Computed values

According to r2SCAN+rVV10, C18H11BrCl2N2O [P-1] has an electron DOS effective mass of 4.2 m0, a CB effective density of states at 300 K of 2.2e+20 per cm³, an E_CB2 − E_CB1 of 0.03 eV, a hole effective mass of 15 m0, a hole DOS mass mdh of 7.1 m0 and an effective density of states in the valence band at 300 K of 4.8e+20 per cm³.
According to DFT (r2SCAN), CaGa2Al2 [P4/nmm] has a calculated density of 3.86 g/cc.
According to DFT (r2SCAN), CrMn2SbN [P4/mmm] has an average Cr Bader charge of 0.95 e, an average Mn Bader charge of 0.93 e, an average Sb Bader charge of -1.09 e and an average N Bader charge of -1.72 e.
At the DFT (r2SCAN) level, Ti3NbPd [C2/m] shows a bare conduction-electron plasma energy Ep of 3.31 eV, a lowest of the three principal unscreened plasma energies of 2.27 eV, a lowest plasmon energy of 11.41 eV, a plasmonic FOM (−Re ε/Im ε) at 633 nm of 0.25, an αs (opaque sample) of 37 % and a fraction of daylight transmitted by a 10-nm-thick film of 25 %.